Calculated properties

A Zr atom (bonded to 7 O at 2.06 to 2.34 Å; 4.1 Å into the orthorhombic Hf0.5Zr0.5O2 from the interface) in a stack of orthorhombic Hf0.5Zr0.5O2(100) film on an amorphous Al2O3 substrate was studied in HSE06 (remark: one small model of the interface; the alloy is an ordered stand-in), where its ground-state IAO charge of Zr equals 1.62 e. A Zr atom (bonded to 6 O at 1.95 to 2.21 Å; 0.1 Å into the amorphous ZrO2 from the interface) in a stack of amorphous ZrO2 on amorphous SiO2 was studied in HSE06 (remark: one small model of the interface), where its ground-state IAO charge of Zr equals 1.66 e. Within HSE06, a Zr atom (bonded to 7 O at 2.03 to 2.26 Å; 6.3 Å into the orthorhombic Hf0.5Zr0.5O2 from the interface) in a stack of orthorhombic Hf0.5Zr0.5O2(100) film on an amorphous SiO2 substrate (remark: one small model of the interface; the alloy is an ordered stand-in) is found to have a ground-state IAO charge of Zr of 1.62 e.